Computed values

With r2SCAN+U, we obtain for Li2Mn3GeO6 (P-31m, no. 162) an elastic shear modulus of 47 GPa and a modulus of elasticity in tension of 124 GPa.
With r2SCAN, we obtain for the Ti-W-Fe compound Ti2W8Fe5 (P42/mnm, no. 136) an elastic shear modulus of 113 GPa and a modulus of elasticity in tension of 291 GPa.
Calculations on In2SiTe5 (C2, no. 5) with r2SCAN+rVV10 yield an elastic shear modulus of 13 GPa and a modulus of elasticity in tension of 33 GPa.
Calculations on K4AgTeS2 (C2) with r2SCAN yield an elastic shear modulus of 7 GPa and a modulus of elasticity in tension of 17 GPa.
With r2SCAN, we obtain for the Ta-W-Mo compound Ta2W3Mo2 (R-3m, no. 166) an elastic shear modulus of 120 GPa and a modulus of elasticity in tension of 313 GPa.
Calculations on the Co-Rh-Pt compound Co4Rh5Pt (C2221, no. 20) with r2SCAN yield an elastic shear modulus of 88 GPa and a modulus of elasticity in tension of 236 GPa.
With r2SCAN, we obtain for the Sc-Ti-Mn compound ScTiMn4 (R3m, no. 160) an elastic shear modulus of 70 GPa and a modulus of elasticity in tension of 149 GPa.
With PBEsol, we obtain for the scandium chromium germanide Sc2Cr3Ge4 (Pnma, no. 62) an elastic shear modulus of 99 GPa and a modulus of elasticity in tension of 244 GPa.
Calculations on the zirconium vanadium chromium arsenide Zr4V3CrAs4 (Pmmm, no. 47) with r2SCAN yield an elastic shear modulus of 76 GPa and a modulus of elasticity in tension of 193 GPa.
With PBEsol, we obtain for the cobalt manganese nitride CoMnN2 (P-4m2, no. 115) an elastic shear modulus of 65 GPa and a modulus of elasticity in tension of 182 GPa.
Calculations on the magnesium cadmium oxide MgCdO2 (I41/amd, no. 141) with r2SCAN yield an elastic shear modulus of 76 GPa and a modulus of elasticity in tension of 196 GPa.
With r2SCAN+U, we obtain for the copper gallium oxide Cu2GaO4 (Imma, no. 74) an elastic shear modulus of 70 GPa and a modulus of elasticity in tension of 186 GPa.
Calculations on BiOF (Pbcm, no. 57) with r2SCAN yield an elastic shear modulus of 30 GPa and a modulus of elasticity in tension of 78 GPa.
Calculations on the manganese gallium boride Mn22GaB6 (Fm-3m, no. 225) with r2SCAN yield an elastic shear modulus of 112 GPa and a modulus of elasticity in tension of 250 GPa.
With r2SCAN, we obtain for Ca4P2Te (I-42d, no. 122) an elastic shear modulus of 28 GPa and a modulus of elasticity in tension of 69 GPa.
With PBEsol, we obtain for the Zr-W-Re compound Zr2WRe3 (P63/mmc, no. 194) an elastic shear modulus of 65 GPa and a modulus of elasticity in tension of 180 GPa.